Formula, Symmetry, Case, experiment, Theory, Remark, Magnetic moment per atom [μB/atom]
FeCo2Ga, Fm-3m, +0.8% biaxial strain in the (001) plane, unstrained FeCo2Ga (Fm-3m): saturation moment per atom = 1.29 μB (at 4.2 or 5 K), LDA, -, 1.27
NiCuGe₃O₈, "Cm, no. 8", -, -, HSE06, -, 0.23
Co₅Fe₄, "I4/mmm, no. 139", at the lattice parameters of Fe₄Pd₅, -, GGA-PBEsol, -, 2.16
ZnRuBa₂O₆, "Fm-3m, no. 225", -, -, HSE06, not the ground state, 0.20